gaseous Si(NEt2)(OMe)2, name: (diethylamido)dimethoxosilicon
functional: ωB97M-V without VV10//ωB97X-D3(BJ)
dipole moment: 1.20 D